First-principles data

## quicksilver (space group P6/mmm), under uniaxial strain of -0.8% in the [0001] direction
r2SCAN+D3(BJ) results
remark: doubtful
density of states within about 0.2 eV of the Fermi level: 0.148 states/eV per atom

## bulk Janus 3R-MoSSe
GFN1-xTB (tight binding) results
remark: doubtful: it relaxed to a cell whose proportions differ from the given one's by over 8%
volume: 18.8 Å³ per atom

## KPb2O6I (space group Fm-3m)
GGA-PBE results
electron effective mass: 0.40 electron masses

## TiCo6Sn3Si3 (space group P3m1)
AM05 results
theoretical band gap: 0.00 eV

## Sc2TaBiO8 (space group I-4), at the lattice parameters of Sc2TaNbO8
vdW-DF2 results
hole mass (harmonic mean over directions): 1.771 m_e

## Cs2CuF4 (space group I4/mmm), at the lattice parameters of Cs2AgF4
GGA-PBEsol results
remark: doubtful: the cells may be in different spin or electronic states, so their differences needn't come from the stated change
magnetic moment: 0.14 μB per atom

## In4Se3S, free-standing 2D crystal
SCAN results
remark: doubtful
electron affinity: 4.35 eV

## Hf4NbN5 (space group I4/mmm)
PET-MAD-S 1.6 (machine-learned potential) results
formation energy: -1.77 eV per atom

## potassium hexabromoselenate(IV) (space group Fm-3m), (001) plane strained biaxially by -1%
GLLB-SC results
electron effective mass: 0.36 electron masses

## TaSbO5 (space group I4mm)
PBE0 results
theoretical smallest direct gap: 4.373 eV

## InGaAlN3 (space group P3m1)
GGA-PBEsol results
remark: doubtful
mean electronic relative permittivity: 6.799
long-wavelength refractive index (mean over directions): 2.607

## LaN3O6 (space group R3m), (0001) plane strained biaxially by -3.6%
GGA-PBEsol results
remark: doubtful
electron effective mass: 6.50 electron masses